DFT results

Compound	Symmetry	System	Functional	Remark	Mean outward shift of the defect site's first shell of neighbours [Å]	Largest shift of a host atom [Å]
monoclinic Sc2Pd5Au5	C2/m, monoclinic	neutral vacant palladium site (next to 5 Au, 4 Pd and 3 Sc), supercell of 36 atoms	r2SCAN meta-GGA	-	-0.035	0.105
monoclinic RuCuAl6	P2/m, monoclinic	neutral vacant copper site, supercell of 32 atoms	r2SCAN meta-GGA	-	-0.033	0.106
tetragonal LaRh2CoB	P4/mmm, tetragonal	neutral cobalt-on-lanthanum antisite defect, supercell of 30 atoms	GGA-PBEsol	-	-0.191	0.238
monoclinic MnFe4CoNi2	P2/m, monoclinic	neutral vacant iron site (next to 2 Co, 4 Fe, 2 Mn and 4 Ni), supercell of 32 atoms	GGA-PBEsol	doubtful	-0.024	0.049
orthorhombic Hf5Ti5Ge6	Amm2, orthorhombic	neutral vacant hafnium site (next to 5 Ge, 6 Hf and 4 Ti), supercell of 32 atoms	r2SCAN meta-GGA	-	-0.025	0.142
rhombohedral Ca2Pt3Cu	R-3m, rhombohedral	neutral platinum-on-copper antisite defect, supercell of 24 atoms	r2SCAN meta-GGA	-	0.062	0.071
orthorhombic MgZnHfO4	Imma, orthorhombic	neutral zinc-on-magnesium antisite defect, supercell of 28 atoms	r2SCAN meta-GGA	-	0.030	0.063
rhombohedral HfZrVS6	R3, rhombohedral	neutral vacant vanadium site, supercell of 36 atoms	r2SCAN+D3(BJ)	-	0.182	0.255
rhombohedral Sc3S2	R-3m, rhombohedral	neutral vacant sulfur site, supercell of 35 atoms	r2SCAN meta-GGA	-	-0.030	0.081
tetragonal AgCu2VSe4	P-42m, tetragonal	neutral silver-on-vanadium antisite defect, supercell of 32 atoms	r2SCAN meta-GGA	-	0.239	0.241
tetragonal Mo5RuAl2	P-4m2, tetragonal	neutral aluminum-on-ruthenium antisite defect, supercell of 32 atoms	r2SCAN meta-GGA	-	-0.003	0.033
NbW2S3Se3	P3m1	neutral Se vacancy (site 1 of 3), 36-atom cell	r2SCAN+rVV10	-	0.139	0.330
SnGe5Si8	Cm	neutral Ge vacancy (next to 4 Si), 42-atom cell	r2SCAN meta-GGA	-	-0.477	1.190
trigonal HfSn2Pt2S10	P3m1, trigonal	neutral vacant sulfur site (site 10 of 10), supercell of 45 atoms	r2SCAN+rVV10	-	0.298	0.320
CsPbI3	Cmcm	neutral Cs vacancy, 30-atom cell	r2SCAN meta-GGA	-	0.060	0.271
monoclinic Rh5NiIn6	P2/m, monoclinic	neutral nickel-on-indium antisite defect (next to 6 In, 2 Ni and 6 Rh), supercell of 24 atoms	r2SCAN meta-GGA	-	-0.048	0.086
orthorhombic MnSnSb2O8	Cmmm, orthorhombic	neutral tin-on-antimony antisite defect, supercell of 24 atoms	r2SCAN meta-GGA	not the ground state	0.064	0.111
Ti3HfCN3	Pm-3m	neutral N vacancy, 32-atom cell	r2SCAN meta-GGA	-	0.080	0.107
tetragonal La2Zn4GaAl3	P-4m2, tetragonal	neutral gallium-on-zinc antisite defect (site 3 of 3), supercell of 30 atoms	r2SCAN meta-GGA	-	0.034	0.065
Na2SO3	P-3	neutral O vacancy, 36-atom cell	r2SCAN meta-GGA	-	-0.225	0.231
rhombohedral SrPdZnGa	R3m, rhombohedral	neutral palladium-on-gallium antisite defect, supercell of 32 atoms	r2SCAN meta-GGA	-	-0.016	0.226
tetragonal MnIrPtGa	I-4m2, tetragonal	neutral platinum-on-gallium antisite defect, supercell of 32 atoms	r2SCAN meta-GGA	-	0.015	0.099
rhombohedral Si7C4Ge3	R3, rhombohedral	neutral vacant carbon site (site 2 of 2), supercell of 42 atoms	r2SCAN meta-GGA	-	-0.155	1.021
trigonal Sc4Ga2CN	P-3m1, trigonal	neutral nitrogen-on-scandium antisite defect (next to 3 C), supercell of 32 atoms	r2SCAN meta-GGA	-	-0.237	0.278